Simulation summary

Calculations on gaseous RuBr (name: ruthenium monobromide) with ωB97M-V without VV10//ωB97X-D3(BJ) (remark: not checked against measurements) yield a mean static electronic polarizability of 9.33 Å³.

With ωB97M-V without VV10//ωB97X-D3(BJ), we obtain for gaseous Rh(MeCp)(C4H6) (name: (butadiene)(methylcyclopentadienyl)rhodium) (remark: not checked against measurements) a mean static electronic polarizability of 21.6 Å³.

Calculations on gaseous MgS (name: magnesium monosulfide) with ωB97M-V without VV10//ωB97X-D3(BJ) (remark: not checked against measurements) yield a mean static electronic polarizability of 11.3 Å³.

With ωB97M-V without VV10//ωB97X-D3(BJ), we obtain for gaseous InH(NH2) (name: amidohydridoindium) (remark: not checked against measurements) a mean static electronic polarizability of 8.38 Å³.

With ωB97M-V without VV10//ωB97X-D3(BJ), we obtain for gaseous GeH3(OMe) (name: methoxygermane) (remark: not checked against measurements) a mean static electronic polarizability of 7.38 Å³.

Calculations on gaseous Si(CH2tBu)(OMe)3 (name: trimethoxy(neopentyl)silane) with ωB97M-V without VV10//ωB97X-D3(BJ) (remark: not checked against measurements) yield a mean static electronic polarizability of 19.8 Å³.

Calculations on gaseous BF3(py) (name: trifluoro(pyridine)boron) with ωB97M-V without VV10//ωB97X-D3(BJ) (remark: not checked against measurements) yield a mean static electronic polarizability of 11.6 Å³.

Calculations on gaseous HfHF (name: fluorohydridohafnium) with ωB97M-V without VV10//ωB97X-D3(BJ) (remark: not checked against measurements; spin-contaminated) yield a mean static electronic polarizability of 10.6 Å³.